First-principles data

Formula & Space group & Theory & Bandgap calculated with spin–orbit coupling (SOC) [eV] \\
\hline
CeAc2CuS5 & Cmc21 & r2SCAN meta-GGA & 0.00 \\
NiPtRhO₆ & P3̄1c, no. 163 & r2SCAN+U & 0.00 \\
HfZrFeSi2 & C2/m & r2SCAN meta-GGA & 0.00 \\
Au₃GaSn & P2₁/m, no. 11 & r2SCAN meta-GGA & 0.00 \\
RuIr₇ & Fm3̄m, no. 225 & r2SCAN meta-GGA & 0.00 \\
La₄FeSn₈ & Pmm2, no. 25 & r2SCAN meta-GGA & 0.00 \\
Y₂Ag₃SnTe₆ & C2/m, no. 12 & r2SCAN+rVV10 & 0.00 \\
Nb4CTe5 & C2/m & HSE06 hybrid DFT & 0.00 \\
Hg₃Tl₄S₂ & C2/m, no. 12 & HSE06 hybrid DFT & 0.00 \\
Ti₂TaSi₂ & P4/mbm, no. 127 & r2SCAN meta-GGA & 0.00 \\
Hg2TaF6 & Cmmm & r2SCAN+rVV10 & 0.00 \\
Sr₃HfRuO₇ & I4mm, no. 107 & r2SCAN meta-GGA & 0.00 \\
ordered Cs₀.₅Rb₂Na₀.₅Bi & P6̄m2, no. 187 & HSE06 hybrid DFT & 0.00 \\
HfCu₅Zn₇ & Imm2, no. 44 & r2SCAN meta-GGA & 0.00 \\
Y₂Ir₂Ge & C2/c, no. 15 & r2SCAN meta-GGA & 0.00 \\
Sr3Pt2P3 & Cmcm & r2SCAN meta-GGA & 0.00 \\